DFT results

Within DFT-r2SCAN, the non-symmetric (-9 3 4)/(-5 -1 20) boundary between C11b MoSi2 crystallites misoriented by 60° (remark: a lower structure may exist) is found to have an excess volume per area of 0.30 Å, a shortest Si-Si distance of 2.27 Å, a shortest Si-Mo distance of 2.43 Å and a shortest Mo-Mo distance of 2.59 Å. Within HSE06 on r2SCAN geometries, a Ga atom (with a share of the trapped electrons; neighbours O at 1.84, 1.86 and 1.92 Å; nearest metal In at 2.63 Å; 1.71 Å from the defect) at an O vacancy holding one H (charge -1; as H on metal; the missing O was bonded to 2 In, 1 Ga and 1 Zn; nearest metals Zn at 1.7 Å, Ga at 1.7 Å, In at 2.0 Å, In at 2.3 Å and Zn at 3.2 Å) in a-InGaZnO4 obtained at a quenching rate of 3 K ps⁻¹ (remark: such values missed their lab check; a learned potential made the glass; it may ionize in a larger cell; metals trap two of the electrons, and in HSE06 such forms are almost never as stable as charge +1) is found to have a quadrupole coupling C_Q of ⁷¹Ga of 14.5 MHz and a field-gradient asymmetry η of 0.41. The reaction O-H* + MoCl5 → O-MoCl4* + HCl at a full inhibitor layer of (3-aminopropyl)triethoxysilane (bound by APTES + H* → SiC7H18NO2* + C2H6O; 1.4 per nm²) on amorphous SiO2 with 4.1×10¹⁴ OH/cm² (A = 1.45 nm² per cell) was studied in HSE06-D3(BJ)//r2SCAN+rVV10 (remark: not checked against measurements; one patch of a glass that a learned potential made; the slab has a lower form), where its reaction energy (from the separated reactants to the adsorbed products) equals -0.03 eV. The reaction Si-Si + NH3 → Si-NH2 + H-Si of one molecule with one Si-Si bond in a-SiOₓ (x = 1.5, Si44O66 model) (attack on Si bonded to 3 O and 1 Si at one representative 2.33 Å bond, displacing Si bonded to 1 O and 3 Si at 104°, 108° and 114° to the breaking bond) was studied in PBE0-D3(BJ) on r2SCAN+rVV10 geometries (remark: the glass is a bond-switching model; the highest of 2 saddles), where its calculated gap of the cell at Γ (at the transition state) equals 4.70 eV.